* HfO(SO4) (C2/c): DFT (r2SCAN) mean net atomic charge of Hf from Bader analysis 2.78 e, mean net atomic charge of S from Bader analysis 4.15 e, mean net atomic charge of O from Bader analysis -1.39 e
* Nb2NiSeS4 (Cmcm): r2SCAN+rVV10 formation energy -1.00 eV per atom
* intermetallic VGa3 (I4/mmm): DFT (r2SCAN) small-sphere absorption in water over the 400–700 nm range 6.4 μm²/μm³, small-sphere absorption in water over the 700–1350 nm range 2.0 μm²/μm³
* Zr6MnAu2 (P-62m): DFT (r2SCAN) interband contribution to ε2 at 3 eV 15, interband contribution to ε2 at 5 eV 8.0